Relaxed structures from a DFT study of the reaction O-TaCl2(OH)2* + H2O → O-TaCl(OH)3* + HCl (co-reactant's ligand exchange; following O-H* + TaCl5 → O-TaCl4* + HCl and then O-TaCl4* + H2O → O-TaCl3(OH)* + HCl and then O-TaCl3(OH)* + H2O → O-TaCl2(OH)2* + HCl; the grafted Ta is bonded to one O and one OH of the surface) on α-cristobalite SiO2(101) with 4.9 single silanols per nm²

They can include metastable forms, forms that only their symmetry keeps from distorting, and reference structures, such as a clean host or a free molecule. Many lattices were held, and may come from another functional. Learned potentials proposed many of the starting structures, and made any amorphous part.

A slab (1 Cl, 18 H, 67 O, 32 Si and 1 Ta atoms), relaxed in r2SCAN+rVV10 with the first 40 atoms held:
119
Lattice="12.8567 0 0 -2.0524 12.6918 0 0 0 25" pbc="T T F"
H 7.08 2.814 6
H 3.353 5.987 6
H -0.375 9.16 6
H 8.755 12.333 6
H 1.73 0.184 6.474
H 10.859 3.357 6.474
H 7.132 6.53 6.474
H 3.405 9.703 6.474
O 5.86 1.102 7.332
O 2.133 4.275 7.332
O 11.262 7.448 7.332
O 7.535 10.621 7.332
Si 6.589 2.542 7.355
Si 2.862 5.715 7.355
Si -0.866 8.888 7.355
Si 8.264 12.061 7.355
Si 2.254 0.294 7.843
O 9.266 0.518 7.774
Si 11.383 3.467 7.843
O 5.539 3.691 7.774
Si 7.656 6.64 7.843
O 1.812 6.864 7.774
Si 3.929 9.813 7.843
O 10.942 10.037 7.774
O 0 2.816 7.898
O 9.129 5.989 7.898
O 5.402 9.162 7.898
O 1.675 12.335 7.898
Si 5.232 0.017 8.345
O 2.383 1.84 8.29
Si 1.505 3.19 8.345
O 11.512 5.013 8.29
Si 10.634 6.363 8.345
O 7.785 8.186 8.29
Si 6.907 9.536 8.345
O 4.058 11.358 8.29
O 7.806 2.577 8.414
O 4.078 5.75 8.414
O 0.351 8.923 8.414
O 9.48 12.096 8.414
Si 9.108 1.72 8.853
O 10.408 2.677 8.866
Si 5.378 4.89 8.852
O 6.678 5.851 8.865
Si 1.653 8.063 8.851
O 2.953 9.023 8.867
Si 10.782 11.238 8.854
O -0.775 12.196 8.865
O 5.228 0.686 9.811
O 1.519 3.85 9.815
O 10.653 7.017 9.82
O 6.897 10.185 9.825
O 5.194 4.295 10.342
O 1.479 7.458 10.339
O 8.939 1.143 10.357
O 10.605 10.653 10.351
O 9.153 5.408 11.246
Si 4.545 0.492 11.256
O 0.058 2.228 11.261
Si 0.848 3.643 11.263
Si 9.966 6.809 11.26
O 5.437 8.589 11.313
Si 6.241 9.994 11.282
O 1.699 11.773 11.257
O 3.554 1.716 11.593
O -0.165 4.865 11.575
O 8.968 8.041 11.575
O 5.237 11.218 11.616
Si 9.424 1.405 11.883
Si 5.664 4.538 11.873
Si 1.935 7.725 11.871
Si 11.082 10.897 11.884
O 7.133 3.931 12.147
O 2.069 9.306 12.149
O 10.881 0.79 12.179
O 9.533 2.979 12.211
O 5.795 6.121 12.177
O 3.396 7.109 12.18
O -0.309 10.282 12.162
O -1.655 12.471 12.209
O 5.738 0.517 12.35
Si 12.44 1.16 12.393
O 2.007 3.691 12.386
Si 8.676 4.338 12.372
O 11.118 6.823 12.397
Si 4.949 7.473 12.383
O 7.421 10.029 12.387
Si 1.245 10.676 12.363
Si -0.401 5.975 12.734
Si 8.737 9.154 12.733
Si 5.011 12.383 12.716
O 8.352 0.65 12.847
Si 3.317 2.816 12.774
O 4.606 3.802 12.845
O 0.858 6.987 12.829
O 10.017 10.135 12.841
O 8.91 4.987 13.847
O 1.603 11.278 13.817
O -0.148 1.793 13.864
O 5.2 8.04 13.9
O 8.349 8.425 14.14
H 0.775 1.775 14.169
O 2.939 2.129 14.178
H 9.819 4.945 14.179
O -0.747 5.256 14.154
H 6.127 8.139 14.175
O 4.674 11.694 14.175
H -0.256 4.462 14.393
H 8.804 7.607 14.369
H 3.564 1.506 14.637
H 4.013 8.947 14.79
H 5.317 11.729 14.899
O 3.275 9.479 15.151
O 4.579 0.485 15.445
Ta 2.632 11.203 15.445
H 5.166 0.966 16.035
O 1.261 10.823 16.662
H 1.123 9.97 17.084
Cl 4.382 11.568 17.099

A slab (1 Cl, 18 H, 67 O, 32 Si and 1 Ta atoms), relaxed in r2SCAN+rVV10 with the first 40 atoms held:
119
Lattice="12.8567 0 0 -2.0524 12.6918 0 0 0 25" pbc="T T F"
H 7.08 2.814 6
H 3.353 5.987 6
H -0.375 9.16 6
H 8.755 12.333 6
H 1.73 0.184 6.474
H 10.859 3.357 6.474
H 7.132 6.53 6.474
H 3.405 9.703 6.474
O 5.86 1.102 7.332
O 2.133 4.275 7.332
O 11.262 7.448 7.332
O 7.535 10.621 7.332
Si 6.589 2.542 7.355
Si 2.862 5.715 7.355
Si -0.866 8.888 7.355
Si 8.264 12.061 7.355
Si 2.254 0.295 7.843
O 9.267 0.518 7.774
Si 11.383 3.467 7.843
O 5.539 3.691 7.774
Si 7.656 6.64 7.843
O 1.812 6.864 7.774
Si 3.929 9.813 7.843
O 10.941 10.037 7.774
O 0 2.816 7.898
O 9.129 5.989 7.898
O 5.402 9.162 7.898
O 1.675 12.335 7.898
Si 5.232 0.017 8.345
O 2.383 1.84 8.29
Si 1.505 3.19 8.345
O 11.512 5.013 8.29
Si 10.634 6.363 8.345
O 7.785 8.186 8.29
Si 6.907 9.536 8.345
O 4.058 11.358 8.29
O 7.806 2.577 8.414
O 4.078 5.75 8.414
O 0.351 8.923 8.414
O 9.481 12.096 8.414
Si 9.107 1.721 8.845
Si 10.775 11.236 8.85
O 10.411 2.675 8.865
Si 5.381 4.894 8.853
O 6.681 5.851 8.865
Si 1.65 8.064 8.85
O 2.954 9.019 8.867
O -0.775 12.19 8.869
O 5.259 0.642 9.833
O 1.535 3.802 9.842
O 10.682 7.024 9.813
O 6.905 10.176 9.829
O 8.92 1.142 10.338
O 1.451 7.458 10.334
O 10.526 10.651 10.333
O 5.213 4.33 10.36
O 9.267 5.314 11.19
Si 10.018 6.746 11.25
Si 4.622 0.411 11.297
O 0.156 2.138 11.336
Si 0.919 3.567 11.31
O 5.504 8.527 11.304
Si 6.289 9.945 11.301
O 1.763 11.702 11.293
O 3.616 1.636 11.622
O 8.972 7.921 11.601
O -0.107 4.765 11.651
O 5.291 11.148 11.691
Si 11.077 10.792 11.847
Si 9.443 1.354 11.853
Si 5.732 4.538 11.883
Si 1.956 7.681 11.857
O -0.305 10.154 11.936
O 10.901 0.685 12.055
O 7.207 3.925 12.102
O 3.424 7.04 12.069
O 9.605 2.917 12.229
O 2.095 9.248 12.198
Si 8.758 4.288 12.343
O 5.829 6.103 12.278
Si 1.201 10.589 12.333
O -1.646 12.35 12.271
O 5.795 0.444 12.408
Si 12.441 1.041 12.372
O 2.09 3.598 12.43
O 11.178 6.765 12.376
Si 4.948 7.452 12.381
O 7.487 9.952 12.386
O 8.394 0.627 12.831
Si 3.436 2.761 12.773
O 4.707 3.745 12.849
Si -0.355 5.924 12.759
O 0.919 6.914 12.835
Si 8.769 9.043 12.755
O 10.071 10.003 12.837
Si 5.08 12.304 12.808
O 8.984 4.985 13.8
O 1.288 11.171 13.827
O -0.183 1.699 13.857
O 5.022 8.092 13.885
H 9.89 4.958 14.142
O 3.272 2.057 14.242
O -0.73 5.255 14.197
H 5.901 8.297 14.235
O 8.402 8.33 14.168
H 8.712 7.427 14.307
O 4.9 11.632 14.265
H 2.37 1.776 14.44
H -0.172 4.538 14.516
H 12.318 1.204 14.601
H 3.669 9.008 14.741
H 4.361 12.151 14.889
H 4.365 0.661 15.071
O 2.861 9.326 15.189
Ta 1.922 10.861 15.635
O 2.678 12.619 15.601
O 0.089 10.6 16.096
H -0.112 10.372 17.01
Cl 2.48 10.701 17.931
